rearranged form of bare monoclinic HfO2(001), then modified (O replaced by S: 0.9 per nm²), recoil ejection of HfS from the surface, kick along the outward normal to the group HfS as a whole with ligands that it shared with its neighbours, which has 5 Hf-O and 2 S-Hf bonds to the surface and whose Hf lies 0.88 Å below the highest atom, 1.06 nm² cell at 0 K | r2SCAN+rVV10 on r2SCAN geometries (remark: not checked against measurements) | frozen-fragment dissociation energy for loss of neutral HfS 23.82 eV
initially clean TiN(100) surface with F added to a coverage of 8.4 × 10¹⁴ cm⁻², recoil ejection of TiF from the surface, outward momentum normal to the surface imparted to the entire TiF moiety, attached via 5 Ti–N bonds with its Ti lying 1.77 Å beneath the topmost atom, 0.71 nm² simulation cell, 0 K | RPBE on r2SCAN geometries (remark: not checked against measurements) | frozen-fragment dissociation energy for loss of neutral TiF 7.37 eV
initially clean Ge(100)-p(2×2) (asymmetric dimers) with 0.8 HCl/nm² added, recoil ejection of GeCl from the surface, entire GeCl fragment knocked perpendicularly away from the surface, initially held by 3 Ge–Ge bonds with its Ge atom 2.04 Å lower than the highest atom, lateral cell area 1.28 nm², 0 K | RPBE on r2SCAN geometries (remark: the same calculation in r2SCAN missed its lab check on differences between elements' cohesive energies) | frozen-fragment dissociation energy for loss of neutral GeCl 3.84 eV
initially bare Al(110), then modified (added Cl: 4.4 per nm²), recoil ejection of AlCl from the surface, kick along the outward normal to the group fragment of 1 Al and 1 Cl as a whole with ligands that it shared with its neighbours, which has 7 Al-Al, 1 Al-Cl and 1 Cl-Al bonds to the surface and whose Al lies 2.12 Å below the highest atom, 0.90 nm² cell at 0 K | PBEsol on r2SCAN geometries (remark: the same calculation in r2SCAN missed its lab check on differences between elements' cohesive energies) | frozen-atom removal energy (to take neutral fragment of 1 Al and 1 Cl far away with every atom frozen) 3.03 eV
hydrogen-terminated silicon (111) surface (one H per topmost atom) after uptake of 3.5 HF per square nanometer, recoil ejection of SiH2F from the surface, T = 0 K, supercell area 1.15 nm², outward normal recoil of the whole SiH$_{2}$F species, with its Si atom 0.64 Å deeper than the topmost atom and 1 Si–Si bond to the surface | PBEsol on r2SCAN geometries (remark: the same calculation in r2SCAN missed its lab check on differences between elements' cohesive energies) | frozen-fragment dissociation energy for loss of neutral SiH$_{2}$F 3.12 eV
Si0.5Ge0.5(100)-(2×1), with one H on each dimer atom, then modified (added O: 19.6 per nm²), recoil ejection of SiO from the surface, kick along the outward normal to the group SiO as a whole with ligands that it shared with its neighbours, which has 2 Si-O, 1 Si-Ge and 1 O-Si bonds to the surface and whose Si lies 4.75 Å below the highest atom, 1.22 nm² cell at 0 K | RPBE on r2SCAN geometries (remark: not checked against measurements) | frozen-fragment dissociation energy for loss of neutral SiO 9.81 eV
AlN(10-10), with one F on each top Al and one H on each top N, recoil ejection of AlF from the surface, kick along the outward normal to the group AlF as a whole, which has 3 Al-N bonds to the surface and whose Al lies 1.56 Å below the highest atom, 0.93 nm² cell at 0 K | HSE06 on r2SCAN geometries (remark: not checked against measurements) | frozen-fragment dissociation energy for loss of neutral AlF 9.20 eV
initially bare Mo(110), then modified (added H: 14.3 per nm²), recoil ejection of MoH from the surface, kick along the outward normal to the group MoH as a whole with ligands that it shared with its neighbours, which has 10 Mo-Mo, 2 Mo-H and 2 H-Mo bonds to the surface and whose Mo lies 1.08 Å below the highest atom, 0.84 nm² cell at 0 K | RPBE on r2SCAN geometries (remark: the same calculation in r2SCAN missed its lab check on differences between elements' cohesive energies) | frozen-fragment dissociation energy for loss of neutral MoH 7.85 eV
initially bare Cu(111), then modified (added I: 4.6 per nm²), recoil ejection of CuI from the surface, kick along the outward normal to the group CuI as a whole with ligands that it shared with its neighbours, which has 9 Cu-Cu and 2 I-Cu bonds to the surface and whose Cu lies 2.22 Å below the highest atom, 0.66 nm² cell at 0 K | DFT-r2SCAN (remark: this method missed its lab check on differences between elements' cohesive energies) | frozen-fragment dissociation energy for loss of neutral CuI 4.71 eV
rearranged amorphous SiO$_{2}$ with OH, then modified by adding 4.1 HCl per nm², recoil ejection of SiCl2 from the surface, outward momentum normal to the surface imparted to the entire SiCl$_{2}$ moiety, attached via 2 Si–O bonds with its Si lying 2.29 Å beneath the topmost atom, 1.45 nm² simulation cell, 0 K | HSE06 on r2SCAN geometries (remark: not checked against measurements; a learned potential made the glass) | frozen-fragment dissociation energy for loss of neutral SiCl$_{2}$ 10.03 eV